Simulation summary

titanium phosphide (TiP) (P63/mmc), (11-20)-oriented surface, 6.9 Å film by LDA → density of states within about 0.2 eV of the Fermi level 0.678 states/eV per atom
NbSeTe (P63mc), sheet, 5 layers by PBE+D3(BJ) → density of states within about 0.2 eV of the Fermi level 1.011 states/eV per atom
InPb4Te5 (I4/mmm), (110) surface, 6.4 Å film by PBE → density of states within about 0.2 eV of the Fermi level 0.211 states/eV per atom
vanadium disulfide (VS2) (P-3m1), sheet, 2 layers by LDA → density of states within about 0.2 eV of the Fermi level 0.690 states/eV per atom
Nb, (001) film, about 10 Å thick by r2SCAN → density of states within about 0.2 eV of the Fermi level 0.907 states/eV per atom
Mo2Co(101) (I4/mcm), 5.5 Å film by PBE → density of states within about 0.2 eV of the Fermi level 1.346 states/eV per atom
SrFePdGe2 (I-4m2) by PBEsol → density of states within about 0.2 eV of the Fermi level 0.769 states/eV per atom, spin polarisation near the Fermi level -25.69 %, largest spin moment on one atom 2.042 μB
TiRh (R-3m), (11-20) surface, 10.2 Å film by AM05 → density of states within about 0.2 eV of the Fermi level 1.078 states/eV per atom